GeSeS3 [C2] | r2SCAN+rVV10 | calculated density: 3.26 g/cm3 | energy relative to the most stable decomposition products: 24 meV/atom | cohesive energy (E_coh): 3.41 eV atom⁻¹
Ca4HfAs4 [Cmc21, orthorhombic] | r²SCAN | theoretical bandgap: 0.76 eV